trigonal RbMnScF₆ (rubidium manganese scandium fluoride) (P312) by r2SCAN+U shifted to the HSE06 gap → n(0) 1.42, clamped-ion dielectric permittivity ε(∞) 2.01, index of refraction n for 589 nm light 1.43, optical birefringence (λ → ∞) 0.018, optical birefringence at 589 nm 0.019, Abbe number 75
rhombohedral SrHgI₂ (strontium mercury iodide) (R3̄m) by r2SCAN+rVV10 shifted to the HSE06 gap → n(0) 1.97, clamped-ion dielectric permittivity ε(∞) 3.88, index of refraction n for 589 nm light 2.04, optical birefringence (λ → ∞) 0.032, optical birefringence at 589 nm 0.041, Abbe number 18
rhombohedral In₂AuS₃Cl (R3̄m) by r2SCAN shifted to the HSE06 gap → n(0) 2.69, clamped-ion dielectric permittivity ε(∞) 7.21, index of refraction n for 589 nm light 2.82, optical birefringence (λ → ∞) 0.372, optical birefringence at 589 nm 0.289, direct absorption edge (α = 1 μm⁻¹) 1.16 eV
triclinic Mn₂Fe₃CrP₆O₂₄ (P1) by r2SCAN+U shifted to the HSE06 gap → n(0) 2.10, clamped-ion dielectric permittivity ε(∞) 4.41, index of refraction n for 589 nm light 2.22, optical birefringence (λ → ∞) 0.392, optical birefringence at 589 nm 0.826, direct absorption edge (α = 1 μm⁻¹) 1.17 eV